- triclinic Zn8FeGa3O9N3(1 0 0) surface (space group P1): r²SCAN surface energy 1.3 J/m2
- MgSc5N6 (space group C2/m): r²SCAN shear modulus G 137 GPa, Young's modulus 334 GPa
- AgGaSi3H2Br3 (space group P-1): r²SCAN (remark: or more) highest hole effective mass in any crystal direction 50 m_e
- trigonal SrBiSbO6(2-1-12) surface (space group P312): r²SCAN surface energy 1.2 J/m2
- Cs4Cu2Mg2Ga2Se5S3 (space group C2): HSEsol computed energy gap 2.3 eV
- CsInB2N2 (space group P-6m2): r2SCAN+rVV10 mass density 3.64 g/cm³, E_compound − E_competing phases 63 meV/atom, cohesive energy (E_coh) 5.23 eV/atom, N(EF) 0.35 per eV per atom
- MgHg2Te3 (space group P3m1): r2SCAN+rVV10 heat of formation -0.4 eV/atom
- Mg2Sc2Zr6C3N7 (space group Cmmm): r²SCAN ρ(300 K) 36 μΩ-cm
- tetragonal Pd2Be9Zn (space group P-4m2): r²SCAN cell volume per atom 9 Å3/atom
- tetragonal Cs2Au (space group P42/mnm): r²SCAN incompressibility 6 GPa
- triclinic TiP2O7 (titanium pyrophosphate) (space group P-1): r2SCAN+rVV10 heat of formation -2.7 eV/atom
- orthorhombic Ca2Cu2Ga(1 1 2) surface (space group Immm): r²SCAN electron work function 3.2 eV
- Cd2InGaGe2N6 (space group I-42d): r²SCAN shear modulus G 76 GPa, Young's modulus 198 GPa
- cubic ThNpO4 (space group Fd-3m): r²SCAN largest local moment 2.69 μ_B, magnetisation μ0M 0.42 T, energy by which FM order is favored over the best competing order 3 meV per magnetic atom
- tetragonal ZnGeO3 (zinc metagermanate) (space group P4/mbm): a learned potential, on slabs that it relaxed and DFT didn't Wulff-averaged surface energy from slabs optimized by a machine learning interatomic potential without DFT relaxation 0.50 J/m2, Wulff area fraction of the main facet family from slabs relaxed with a machine-learning potential but not with DFT 62 %, equilibrium morphology flatness from MLFF-optimised slabs without DFT re-optimisation 1, equilibrium morphology elongation (slabs optimised with an ML potential, not with DFT) 3.3, equilibrium morphology sphericity (slabs optimised by ML potential, not by DFT) 0.79
- Fe3Rh2Ga (space group Immm): r²SCAN cell volume per atom 13 Å3/atom
- ZnMnN2 (space group P1): r²SCAN heat of formation -0.2 eV/atom
- CdIn2GeN4 (space group I-4), start: HSE06: G₀W₀@HSE06 smallest direct quasiparticle gap from G0W0 on top of HSE06 1.27 eV, minimum direct gap minus fundamental gap (G0W0 on HSE06) 0.00 eV
- triclinic BaCa(O2)2 (space group P-1): PBE0 computed direct gap Eg^dir 5.41 eV, mass density 4.42 g/cm³, E_compound − E_competing phases 68 meV/atom
- rhombohedral Ni3Cu2 (space group R-3m): r²SCAN mass density 9.28 g/cm³, E_compound − E_competing phases 20 meV/atom, cohesive energy (E_coh) 4.33 eV/atom, N(EF) 0.67 per eV per atom
- orthorhombic CaY4Ge4Te (space group Pmmn): r²SCAN shear modulus G 46 GPa, Young's modulus 112 GPa
- TlMg11Se4S8 (space group P1): r2SCANh computed energy gap 0.9 eV
- Nb2SeS5 (space group P-1): r2SCAN+rVV10 mass density 4.43 g/cm³, E_compound − E_competing phases 45 meV/atom, cohesive energy (E_coh) 4.85 eV/atom
- rhombohedral B9C3N8 (space group R-3m): HSE06 computed direct gap Eg^dir 2.21 eV